Co5Ni2Pt (No. 139) / PET-OMat-S (machine-learned potential) / volume: 12 Å³/atom
Cl6MgNaSb (No. 149) / r2SCAN (remark: without LO-TO splitting) / highest zone-center phonon: 286 cm-1
IrNi2PtSc2 (No. 15), +3.38% shear strain between [001] and [010] / HSE06 / density of states within about 0.4 eV of the Fermi level: 0.596 states/eV per atom / energy relative to the unstrained cell: 4.053 meV/atom / shear stress: 2.513 GPa
TiIrCuIn (F-43m) / PBEsol / bulk modulus: 180 GPa